Simulation summary

* amorphous SiO2 with 4.1 OH per nm², tricarbonyl(trimethylenemethane)ruthenium adsorbed on a full inhibitor layer of butylphosphonic acid (bound by BuPO3H2 + OH* → PC4H10O3* + H2O; 3.4 per nm²), less one molecule per cell,, 1.45 nm² cell: HSE06-D3(BJ)//r2SCAN+rVV10 (remark: not checked against measurements; one patch of a glass that a learned potential made; the slab has a lower form) adsorption energy for molecular (undissociated) adsorption, negative if favourable -0.71 eV
* amorphous Si3N4 with 4.3 NH2 and 4.3 NH per nm², MoCl5 adsorbed on a full inhibitor layer of 1,2-ethanedithiol (bound by ethanedithiol + NH2* → C2H5S2* + NH3; 3.4 per nm²), less one molecule per cell,, 1.16 nm² cell: rev-vdW-DF2//r2SCAN+rVV10 (remark: not checked against measurements; one patch of a glass that a learned potential made; the reference layer relaxed to a lower form; the slab has a lower form) adsorption energy for molecular (undissociated) adsorption, negative if favourable -1.20 eV
* bare Ru(0001) surface, bis(ethylcyclopentadienyl)ruthenium adsorbed on a full inhibitor layer of trimethoxy(propyl)silane (bound by Si(nPr)(OMe)3 → SiC6H15O3* + ½ H2; 1.9 per nm²), 1.57 nm² supercell: optB88-vdW//r2SCAN+rVV10 (remark: not checked against measurements) adsorption energy for molecular (undissociated) adsorption, negative if favourable -1.08 eV
* bare W(110) surface, benzoic acid adsorbed, 1.13 nm² supercell: RPBE//r2SCAN+rVV10 (remark: not checked against measurements) adsorption energy for molecular (undissociated) adsorption, negative if favourable -1.48 eV